According to r2SCAN+rVV10, the (110) surface plane of NbWO$_{4}$ (I4$_{1}$md, no. 109) (9.8 Å thick film) has a calculated band gap of 0.00 eV.

According to r2SCAN, the (110) surface plane of CsCl-type GdAl (7.6 Å thick film) has a density of states within about 0.2 eV of the Fermi energy of 0.544 states/eV per atom, a spin polarization near E$_{F}$ of 39.83 % and a largest local spin magnetic moment μ$_{spin}$ of 7.030 μ_B.

At the PBEsol level, the (11-20) surface of Ti4AlGeN2 (P-6m2) (4.5 Å film) shows a work function Φ of 3.49 eV.

At the r2SCAN level, Au$_{5}$Cu$_{2}$ (C2/c, no. 15) shows an enthalpy of formation of -0.01 eV atom⁻¹.

At the PBEsol level, the neutral V$_{Sn}$ defect (site 1 of 2) in lead metastannate (C2/c, no. 15) (40-atom cell, μ$_{i}$ = μ$_{i}$(pure element)) shows an E$_{f}$ of 6.00 eV.

According to r2SCAN, the neutral V$_{Pd}$ defect (site 4 of 4) in Pd$_{9}$Ni$_{2}$Te (P4/mmm, no. 123) (supercell of 24 atoms) (remark: doubtful: the cells may be in different spin or electronic states, so their differences needn't come from the stated change) has a density of states within about 0.4 eV of the Fermi energy of 0.933 states/eV per atom, a spin polarization near E$_{F}$ of -33.86 %, a total spin magnetic moment of the cell of 8.032 μ_B and a largest local spin magnetic moment μ$_{spin}$ of 1.205 μ_B.

According to TPSS, Be$_{8}$PO$_{7}$ (Cm, no. 8) (close dopant pair) (remark: doubtful: it includes the strain energy of another functional's geometry) has an E$_{int}$ of the pair (< 0 for attraction) of -4.428 eV.

According to LDA, the (110) surface plane of chalcopyrite lithium aluminum telluride (11.2 Å thick film) (remark: doubtful: it includes the strain energy of another functional's geometry) has a surface formation energy of 0.46 J/m2.

According to OFR2, Co$_{2}$Sn$_{3}$ (P6$_{3}$/mmc, no. 194) has a calculated band gap of 0.00 eV.

According to r2SCAN, the (10$\bar{1}$1) surface plane of Na$_{2}$ThAs$_{2}$ (P$\bar{3}$m1, no. 164) (10.3 Å thick film) has an electron affinity of 4.28 eV.

At the PBEsol level, Ni$_{2}$InTaO$_{6}$ (R3, no. 146) shows a calculated largest eigenvalue gap in the neighborhood of the Fermi level of 0.975 eV and a calculated E$_{gap}$ (HOMO-LUMO) of 0.975 eV.

At the r2SCAN level, the (101) surface plane of Ta$_{3}$Al$_{2}$ (P4/mbm, no. 127) (10.8 Å thick film) shows a surface formation energy of 2.77 J/m2.

At the HSE06+D3(BJ) level, the Bi$_{As}$ defect in rhombohedral arsenic tritelluride (1-in-14 replacement) shows a ΔE$_{sub}$ of -0.42 eV.

At the PET-OMat-S (machine-learned potential) level, Pd3Ni3GeSi2 (P-62m) shows a single-crystal elastic constant C44 of 83.68 GPa, a Voigt-Reuss-Hill Poisson ratio ν$_{VRH}$ of 0.361, a longitudinal acoustic velocity (polycrystalline average) of 5.265 km/s, an aggregate shear-wave velocity V$_{S}$ of 2.455 km/s and an elastic Debye temperature θ$_{D}$ of 349.3 K.

At the r2SCAN level, the neutral Hf$_{Ni}$ defect (7-fold site) in HfNiSi (R$\bar{3}$m, no. 166) (supercell of 36 atoms) shows an average nearest-neighbor outward relaxation at the defect site of 0.072 Å and a maximum host-atom displacement of 0.091 Å.

According to HSE06, TaNbVO6 (Cm) has a V/N of 12.5 Å^3/atom.